Computed values

crystal, symmetry, case, method, remark, result
hydrogenated amorphous silicon nitride (SiN:H) with 20% H (modelled as Si44N62H26), -, "one H2 molecule, at one cell's lowest site, centred 2.02 Å from the nearest atom of the undisturbed glass, closest contact H to H 2.01 Å", PBE0-D3(BJ) on r2SCAN+rVV10 geometries, not checked against measurements; the glass is a bond-switching model, "solution energy E_sol (gas-phase reference, negative = bound) -0.10 eV"
intermetallic RuAl, "Pm3̄m, #221", "O bound to the Ru vacancy, O next to 2 Al and 3 Ru, including the vacancy's formation, O taken from O2 gas, removed Ru referred to the pure element", r2SCAN, not checked against measurements, solution energy E_sol excluding zero-point energy -0.15 eV; ZPE-corrected solution energy -0.11 eV
densified vitreous SiO₂, -, "one H2O molecule, at one cell's lowest site, centred 2.06 Å from the nearest atom of the undisturbed glass, closest contact H to O 1.47 Å", rev-vdW-DF2 on r2SCAN+rVV10 geometries, not checked against measurements; the glass is a bond-switching model, "solution energy E_sol (gas-phase reference, negative = bound) -0.31 eV"
Ni3Al, Pm-3m, "C trapped at a vacancy of Ni, C next to 5 Ni, including the vacancy's formation, C taken from diamond, removed Ni referred to the pure element", RPBE on rescaled r2SCAN geometries, "not checked against measurements; run without spin, though r2SCAN would give the crystal moments", solution energy E_sol excluding zero-point energy 1.05 eV